Calculated properties

* MoWSi3C5 (Cm): PBEsol mean density of states in a window of roughly ±0.4 eV centred on EF 0.407 states/eV per atom, E_mix (ref. W2Si3C5 and Mo2Si3C5, both Imm2) -0.198 meV/atom
* Hf3ZrS8, two-dimensional crystal: N12-SX VBM depth below vacuum 7.00 eV
* HfTa2NbN4 (P3m1), neutral Ta vacancy defect (Vac(Ta)) (site 2 of 2), simulation box of 32 atoms: r2SCAN+rVV10 mean density of states in a window of roughly ±0.4 eV centred on EF 0.264 states/eV per atom
* HfTi2V2N5 (I4/mmm), (001) surface, slab thickness = 10.6 Å: PBEsol work function φ 3.12 eV
* CuIn5 (I4/mcm), (100) surface, slab thickness = 7.0 Å: r2SCAN work function φ 4.09 eV
* IrNi2Ge2Si (P4mm): MACE-MPA-0 (machine-learned potential) incompressibility 134 GPa
* Sr6IrRh (Amm2), neutral Sr vacancy defect (Vac(Sr)) (site 2 of 4), simulation box of 24 atoms: OFR2 mean density of states in a window of roughly ±0.4 eV centred on EF 0.615 states/eV per atom
* HfW2O8 (hafnium tungstate) (P-3m1): HISS calculated band gap Eg 6.08 eV
* Ca2CoC2N2 (C2/c), Cu-for-Co substitution (Cu(Co)), sublattice concentration 1/4: PBEsol (remark: doubtful: it relaxed to a cell whose proportions differ from the given one's by over 8%) mean density of states in a window of roughly ±0.4 eV centred on EF 0.247 states/eV per atom
* Ca4Mg6Zn3In (P1): HSE06 average volume per atom 25.7 Å3/atom
* Pt8Al2Si (P-1), Cu-for-Pt substitution (Cu(Pt)) (10-fold site), sublattice concentration 1/24: r2SCAN mean density of states in a window of roughly ±0.4 eV centred on EF 0.383 states/eV per atom
* AuAgC4N4 (P2/c), Zn-for-Ag substitution (Zn(Ag)), sublattice concentration 1/4: r2SCAN calculated max. energy gap near EF 2.208 eV, calculated energy gap between occupied and unoccupied states 0.000 eV
* CuP2 (copper diphosphide) (P2_1/c), (001) surface, slab thickness = 6.9 Å: r2SCAN surface energy σ 1.36 J m-2
* Fe2Co (P-6m2): r2SCAN lattice parameter a 2.430 Å, lattice parameter c 11.60 Å
* Ti2GeN (P6_3/mmc): MN15-L mean density of states in a window of roughly ±0.4 eV centred on EF 0.473 states/eV per atom
* CdZn2S3 (Cm), neutral Zn vacancy (site 4 of 4), 36-atom cell, from the pure elements: PBEsol energy of formation 3.96 eV
* NbCr (Pm-3m): r2SCAN+rVV10 E_f 0.18 eV/atom
* Rh3Ga2Al2 (R-3m), Pb-for-Al substitution (Pb(Al)), sublattice concentration 1/8: r2SCAN mean density of states in a window of roughly ±0.4 eV centred on EF 0.391 states/eV per atom
* Ba3Rh2BiO9 (P-3m1), neutral O self-interstitial (O(i)), 30-atom simulation cell, with respect to the elemental phases: MACE-MPA-0 (machine-learned potential) energy of formation 0.10 eV
* NbMoAg2Al4 (Pmm2), Au substituting for Ag (next to 2 Ag, 6 Al, 2 Mo and 2 Nb), 1 in 8: r2SCAN lattice parameter a 3.865 Å, lattice constant b 3.933 Å, lattice parameter c 8.481 Å, ⟨d⟩ from the doped site to its 12 NNs 2.836 Å, relative change in mean atomic volume -0.117 %
* K3MoO3F3 (R3): MACE-MPA-0 (machine-learned potential) second-order elastic constant C44 14.61 GPa, polycrystalline Poisson's ratio ν (Hill average) 0.262
* TlSbF6 (thallium hexafluoroantimonate) (C2/m), (100) surface, slab thickness = 7.6 Å: HSE12s VBM depth below vacuum 9.53 eV
* BaMg2Au (R3m): PBEsol lowest optical phonon frequency at Γ (imaginary shown as negative) 55.69 cm-1
* Hf3V2Se9Te (P3m1), Nb-for-vanadium substitution (Nb(V)) (next to 6 Se), sublattice concentration 1/6: PBEsol+DMFT maximum long-time d-shell magnetic moment in the paramagnetic phase 1.493 μ_B, max. d-shell μ_inst 2.203 μ_B